Ir7 Ni3 [C2/m] by r2SCAN -> largest atomic magnetic moment 0.84 μ_B, saturation magnetization 0.43 T, magnitude of the spin polarization at the Fermi level 10 %, energy advantage of parallel spin alignment over the best alternative arrangement 25 meV per magnetic atom